Computed values

| formula | case | theory | remark | result |
|---|---|---|---|---|
| unsupported 6-cation-layer (100) slab cleaved from ferroelectric o-HfO2 (Pca21) | polar c axis, coverage of 4 H2O per 25 Å² on each face | r2SCAN on r2SCAN+rVV10 geometries | the same calculation in r2SCAN+rVV10 missed its lab check; the bare film is only metastable | adsorption energy per H2O relative to the bare film (negative if favorable) -1.066 eV |
| a free-standing (001) film of 6 cation layers cut from polar orthorhombic (Pca21) ZrO2 | polar axis c, with 1 × (NH2⁻ added on the positive face and H⁺ added on the negative face) per 27 Å² cell | one-shot HSE06 on r2SCAN+rVV10 orbitals and geometries | not checked against measurements; rough, as the bare film leaves this phase | E_ads per charge pair put on the faces of the bare film by taking up NH3 (negative if favourable) 0.186 eV |